## monoclinic TaZrHf2N4 in P2/m
r²SCAN results
number of electrons in occupied 5d states per Hf atom: 2.4
centre of gravity of the occupied Hf 5d states with respect to the Fermi energy: -5.10 eV
number of electrons in occupied 4d states per Zr atom: 2.6
centre of gravity of the occupied Zr 4d states with respect to the Fermi energy: -4.35 eV
number of electrons in occupied 5d states per Ta atom: 3.4
centre of gravity of the occupied Ta 5d states with respect to the Fermi energy: -4.11 eV